Computed values

Crystal	Space group	Case	Theory	Remark	Result
Pd2In	Pnma	(010) surface, 10.4 Å film	MS-B86bl	-	density of states within about 0.2 eV of the Fermi level 0.411 states/eV per atom
monoclinic Au4Ag3In2(001) surface	C2/m, monoclinic	d_slab = 8.4 Å	PBEsol	-	density of states within about 0.2 eV of the Fermi level 0.386 states/eV per atom
CeTiGe	I4/mmm	-	HSE06	-	density of states within about 0.2 eV of the Fermi level 0.351 states/eV per atom; spin polarisation near the Fermi level 47.43 %; largest spin moment on one atom 1.211 μB
monoclinic SrCu2In5(001) surface	C2/m, monoclinic	d_slab = 8.1 Å	BEEF-vdW	-	density of states within about 0.2 eV of the Fermi level 0.469 states/eV per atom
monoclinic HfAu5(100) surface	C2/m, monoclinic	d_slab = 4.4 Å	HSE06	-	density of states within about 0.2 eV of the Fermi level 0.366 states/eV per atom
L12 TiRh3(111) surface	-	d_slab = 13.2 Å	optB88-vdW	-	density of states within about 0.2 eV of the Fermi level 1.018 states/eV per atom
hexagonal CaMgIn(10-10) surface	P-62m, hexagonal	d_slab = 13.8 Å	r2SCAN	doubtful	density of states within about 0.2 eV of the Fermi level 0.557 states/eV per atom
tetragonal YZnSn2(100) surface	P4/nmm, tetragonal	d_slab = 8.6 Å	r2SCAN	-	density of states within about 0.2 eV of the Fermi level 0.396 states/eV per atom
monoclinic RhPt2Ge4(010) surface	C2/m, monoclinic	d_slab = 8.4 Å	vdW-DF2	-	density of states within about 0.2 eV of the Fermi level 0.482 states/eV per atom
rhombohedral Ba3As(11-20) surface	R-3m, rhombohedral	d_slab = 9.2 Å	r2SCAN	-	density of states within about 0.2 eV of the Fermi level 1.052 states/eV per atom
tetragonal Ti2RuAu(110) surface	P4/mmm, tetragonal	d_slab = 4.3 Å	r2SCAN+SOC	-	density of states within about 0.2 eV of the Fermi level 1.028 states/eV per atom
monoclinic IrInO4(001) surface	P21/c, monoclinic	d_slab = 13.1 Å	PBEsol	-	density of states within about 0.2 eV of the Fermi level 0.491 states/eV per atom